{"formula": "Ir2MnGa", "sg": "Fm-3m, no. 225", "xc": "DFT-r2SCAN", "ρ [g/cm3]": 15.25, "E_hull (compound itself excluded from the hull) [meV/atom]": -15, "atomization energy per atom [eV per atom]": 5.58, "DOS at EF [per eV per atom]": 0.43}
{"formula": "AlB2-type uranium diboride", "xc": "DFT-r2SCAN", "ρ [g/cm3]": 12.90, "atomization energy per atom [eV per atom]": 6.55, "DOS at EF [per eV per atom]": 0.656, "experiment": "density = 12.73 g/cm³, cohesive energy = 430.3 kcal/mol (derived from formation enthalpy at 298 K)"}
{"formula": "Na2Cu2ZrS4", "sg": "C2/m, no. 12", "xc": "r2SCAN+rVV10", "ρ [g/cm3]": 3.98, "E_hull (compound itself excluded from the hull) [meV/atom]": -2, "atomization energy per atom [eV per atom]": 4.43}
{"formula": "TaOIBr", "sg": "C2/m, no. 12", "xc": "r2SCAN+rVV10", "ρ [g/cm3]": 6.82, "E_hull (compound itself excluded from the hull) [meV/atom]": -2, "atomization energy per atom [eV per atom]": 5.17}
{"formula": "SnIF", "sg": "Pnma, no. 62", "xc": "r2SCAN+rVV10", "ρ [g/cm3]": 5.28, "E_hull (compound itself excluded from the hull) [meV/atom]": 12, "atomization energy per atom [eV per atom]": 3.41}
{"formula": "Li4SnSb3", "sg": "P4/mmm, no. 123", "xc": "DFT-PBE", "ρ [g/cm3]": 4.91, "E_hull (compound itself excluded from the hull) [meV/atom]": 39, "atomization energy per atom [eV per atom]": 2.61, "DOS at EF [per eV per atom]": 0.28}
{"formula": "rock-salt bismuth monoselenide", "xc": "r2SCAN+rVV10", "ρ [g/cm3]": 8.45, "E_hull (compound itself excluded from the hull) [meV/atom]": 215, "atomization energy per atom [eV per atom]": 2.77, "DOS at EF [per eV per atom]": 0.74, "experiment": "BiSe (hexagonal, P-3m1): density = 8.4 g/cm³"}
{"formula": "MgIn2Se4", "sg": "P-1", "xc": "DFT-r2SCAN", "ρ [g/cm3]": 4.82, "E_hull (compound itself excluded from the hull) [meV/atom]": -20, "atomization energy per atom [eV per atom]": 3.31}
{"formula": "MgGa2Te4", "sg": "I-4, no. 82", "xc": "DFT-r2SCAN", "ρ [g/cm3]": 4.89, "E_hull (compound itself excluded from the hull) [meV/atom]": -7, "atomization energy per atom [eV per atom]": 2.95}
{"formula": "SrSnS2", "sg": "Pm, no. 6", "xc": "vdW-DF3-opt2", "ρ [g/cm3]": 4.29, "E_hull (compound itself excluded from the hull) [meV/atom]": 6}
{"formula": "SrSb2Te", "sg": "P4/mmm, no. 123", "xc": "DFT-PBEsol", "ρ [g/cm3]": 6.65, "DOS at EF [per eV per atom]": 0.58}
{"formula": "NaZn2GaTe4", "sg": "I-42m, no. 121", "xc": "r2SCAN+rVV10", "ρ [g/cm3]": 4.96, "E_hull (compound itself excluded from the hull) [meV/atom]": 59, "atomization energy per atom [eV per atom]": 2.75}
{"formula": "Mo3Al2Si4", "sg": "C2", "xc": "DFT-r2SCAN", "ρ [g/cm3]": 6.04, "E_hull (compound itself excluded from the hull) [meV/atom]": 2, "atomization energy per atom [eV per atom]": 5.19, "DOS at EF [per eV per atom]": 0.49}
{"formula": "InSn8", "sg": "Imma, no. 74", "xc": "r2SCAN+rVV10", "ρ [g/cm3]": 5.22, "E_hull (compound itself excluded from the hull) [meV/atom]": 83, "atomization energy per atom [eV per atom]": 3.29}
{"formula": "elpasolite Cs2NaBiF6", "sg": "Fm-3m, no. 225", "xc": "DFT-r2SCAN", "ρ [g/cm3]": 5.29, "E_hull (compound itself excluded from the hull) [meV/atom]": -18, "atomization energy per atom [eV per atom]": 3.86}
{"formula": "ZnGa2TiN4", "sg": "Pmn2_1, no. 31", "xc": "DFT-r2SCAN", "ρ [g/cm3]": 5.48, "E_hull (compound itself excluded from the hull) [meV/atom]": 28, "atomization energy per atom [eV per atom]": 4.70}
{"formula": "CsIrPbH6", "sg": "R3m, no. 160", "xc": "DFT-r2SCAN", "ρ [g/cm3]": 6.02, "E_hull (compound itself excluded from the hull) [meV/atom]": 2, "atomization energy per atom [eV per atom]": 2.95}
{"formula": "Na2SrSe2", "sg": "P-3m1, no. 164", "xc": "r2SCAN+rVV10", "ρ [g/cm3]": 3.54, "E_hull (compound itself excluded from the hull) [meV/atom]": 20, "atomization energy per atom [eV per atom]": 3.61}
{"formula": "ThC2 (thorium dicarbide)", "sg": "P3_121, no. 152", "xc": "r2SCAN+rVV10", "ρ [g/cm3]": 9.19, "E_hull (compound itself excluded from the hull) [meV/atom]": 19, "atomization energy per atom [eV per atom]": 7.64, "DOS at EF [per eV per atom]": 0.37, "experiment": "ThC2 (monoclinic, C2/c): density = 8.96 g/cm³, cohesive energy = 7.35 eV per atom (atomization energy from thermochemical data at 298 K)"}
{"formula": "Li5Ir2AlSi2", "sg": "R-3m, no. 166", "xc": "DFT-r2SCAN", "ρ [g/cm3]": 5.85, "E_hull (compound itself excluded from the hull) [meV/atom]": 100, "DOS at EF [per eV per atom]": 0.29}
{"formula": "ordered Hf0.5Zr0.5Si", "sg": "Amm2, no. 38", "xc": "r2SCAN+rVV10", "ρ [g/cm3]": 7.90, "E_hull (compound itself excluded from the hull) [meV/atom]": 3, "atomization energy per atom [eV per atom]": 6.51, "DOS at EF [per eV per atom]": 0.23}
{"formula": "BaCa2Ti2H14", "sg": "I4/mmm, no. 139", "xc": "DFT-r2SCAN", "ρ [g/cm3]": 2.96, "E_hull (compound itself excluded from the hull) [meV/atom]": -93, "atomization energy per atom [eV per atom]": 3.12}
{"formula": "CsBeCl3", "sg": "Amm2", "xc": "r2SCAN+rVV10", "ρ [g/cm3]": 3.27, "E_hull (compound itself excluded from the hull) [meV/atom]": 63, "atomization energy per atom [eV per atom]": 3.71}
{"formula": "ordered Cs0.5K0.5O", "sg": "P6_3/mmc, no. 194", "xc": "DFT-r2SCAN", "ρ [g/cm3]": 3.88, "atomization energy per atom [eV per atom]": 2.92}